Crystal & Symmetry & System & Method & Remark & Result \\
\hline
CH$_{2}$CHCHCH$_{2}$ on Rh(100) & - & in-plane cell area 1.16 nm² & rev-vdW-DF2 & - & surface work function at 3.4 adsorbates/nm² 4.10 eV; average Bader charge per adsorbate at a coverage of 3.4 nm⁻² -0.27 e \\
cobalt disilicide (CoSi$_{2}$) & No. 225 & free-standing 1.24 nm thick (100) film, 9 atomic layers thick, Si-terminated top and bottom, top side covered with 7.1 ordered O adatoms per nm² & PBEsol on rescaled r²SCAN geometries & this method missed its lab check on elements' work functions & WF (avg. of top and bottom faces) 4.88 eV \\
Al3Ir & P63/mmc & free-standing 0.79 nm diameter [10-10] nanowire, 24 atoms per repeat, as Al18Ir6 & RPBE on rescaled r²SCAN geometries & this method missed its lab check on elements' work functions & WF 4.30 eV \\
titanium disilicide (TiSi$_{2}$) & No. 70 & free-standing 1.24 nm thick (010) film, a < b < c, 18 atomic layers thick, both surfaces Si-terminated and cut 0.72 Å above the next Ti layer, ordered N adlayer of 4.9 atoms/nm² on the top surface & PBEsol on rescaled r²SCAN geometries & this method missed its lab check on elements' work functions; partly reconstructed from the ideal cut & WF (avg. of top and bottom faces) 5.08 eV \\
initially bare Au(111), after adsorbing 6.9 O per nm² & - & 0.87 nm² cell & rev-vdW-DF2//r²SCAN+rVV10 & a rebuilt layer, which a real surface needn't reach; r2SCAN+rVV10 missed its lab check on level shifts & φ 6.50 eV; Δφ vs. the unmodified surface 1.06 eV \\
OsAl & No. 221 & free-standing 1.17 nm diameter [100] nanowire, Al$_{12}$Os$_{12}$ per period, 24 atoms in total & RPBE on rescaled r²SCAN geometries & this method missed its lab check on elements' work functions & WF 4.64 eV \\
TaAs & I41md & free-standing 1.62 nm diameter [110] nanowire, 58 atoms per repeat, as Ta29As29 & PBEsol on rescaled r²SCAN geometries & this method missed its lab check on elements' work functions; partly reconstructed from the ideal cut; a lower structure may have been missed & WF 4.56 eV \\
Ni2Al3 & P-3m1 & free-standing 1.06 nm diameter [0001] nanowire, 32 atoms per repeat, as Al19Ni13 & DFT-r2SCAN & this method missed its lab check on elements' work functions & WF 4.60 eV \\
vanadium disilicide (VSi$_{2}$) & No. 180 & free-standing 1.05 nm thick (0001) film, number of atomic layers N = 5 & DFT-r2SCAN & this method missed its lab check on elements' work functions; magnetic here, unlike the bulk, perhaps spuriously & WF 4.03 eV \\